Calculated properties

Calculations on Fe3Rh2 (space group I4/mmm) with r2SCAN yield a ρ of 9.48 g cm⁻³, a ΔE vs. competing phases of 12 meV/atom, a cohesive energy (E<sub>coh</sub>) of 5.18 eV/atom and a density of states at the Fermi energy of 0.71 per eV per atom.